First-principles data

With PET-MAD-S 1.6 (machine-learned potential), we obtain for HfTi4N (C2/c) an average volume per atom of 15.9 Å³ per atom.
Calculations on Sn5Pb4Si3 (P3m1) (at 1 GPa) with optB88-vdW yield a DOS near EF (about ±0.4 eV) of 0.221 states/eV per atom.
Calculations on tetragonal CsAuC₂ (P4₂/mmc, no. 131) with B1WC yield an average volume per atom of 29.4 Å³ per atom.
Calculations on orthorhombic ordered Hf₁.₅Ti₀.₅CrSi₂ (Amm2, no. 38) (uniaxial [100] strain of +1%) with DFT-r2SCAN yield a maximum first-shell Ti–neighbour separation r_max of 2.679 angstrom and an average transverse strain of -0.279 %.
Calculations on orthorhombic Pb₂SnS₃ (Amm2, no. 38) (uniaxial [001] strain of -1.5%) with DFT-HSE06 yield a calculated band gap Eg of 1.24 eV.
With DFT-r2SCAN, we obtain for PbHg2SeTe2 (P3m1) an E_f of -0.21 eV per atom.
Calculations on rhombohedral ordered In₂Si₁.₅Ge₀.₅O₇ (R3̄m, no. 166) with DFT-r2SCAN yield a strong-absorption onset (α = 10 μm⁻¹) of 4.573 eV, an optical reflectivity at a wavelength of 589 nm of 10.92 %, a refractive index at 589 nm of 1.987, an imaginary part of the refractive index at 589 nm of 0.000, a refractive index at 193 nm of 2.272 and an imaginary part of the refractive index at 193 nm of 0.428.
Calculations on cubic Y₃FeIn (Pm3̄m, no. 221) with DFT-r2SCAN yield a lowest zone-center optical phonon frequency (negative if imaginary) of 62.17 cm⁻¹.
With r²SCAN+D3(BJ), we obtain for C34H44 (P-1) (at 0.5 GPa) (remark: doubtful: the cell isn't fully relaxed) a mh* (harmonic average over directions) of 6.509 m_0.
Calculations on trigonal Ta₂Ni₁₂Si₇ (P3̄, no. 147) with DFT-HSE06 yield a DOS near EF (about ±0.4 eV) of 0.423 states/eV per atom.
With RPA@PBEsol, we obtain for tetragonal SrVMnP₂ (I4̄m2, no. 119) (remark: doubtful: it includes the strain energy of another functional's geometry) an E_f of -0.86 eV per atom.
With DFT (LDA), we obtain for orthorhombic CuSbTe₃ (Cmc2₁, no. 36) an E_f of 0.01 eV per atom.